Compound  Space group  Case  Theory  Result
NiPdCoFe3  Amm2  (010) surface plane, 7.1 Å thick layer  PBEsol  workfunction 4.50 eV
RuSeTe  Pmn2_1  (100) surface plane, 3.9 Å thick layer  PBE  theoretical bandgap energy 0.00 eV
SnZrS2Se2  Pm  two-dimensional crystal, 1 ML  PET-OMAD-S+D3(BJ) (machine-learned potential)  cleaving energy 0.58 J m-2
layered hexagonal AlN  P63/mmc  (11-20) surface, 6.6 Å film  PET-OMat-S (machine-learned potential)  γ_surf 1.99 J m-2